First-principles data

Formula, Space group, System, Method, Density of states within about 0.2 eV of the Fermi level [states/eV per atom]
Ni₃AgCu₂Al₂, Pmmm, with the lattice vectors of Pt₃AgCu₂Al₂, AM05, 0.500
Ti₂Ir₃CuSi₄, P4̄m2, with the lattice vectors of Zr₂Ir₃CuSi₄, r2SCAN meta-GGA, 0.499
TiWV₂C₄, C2/m, -, DFT-LDA, 0.458
IrCo₂CuAl₄, R3̄m, -, DFT-LDA, 0.568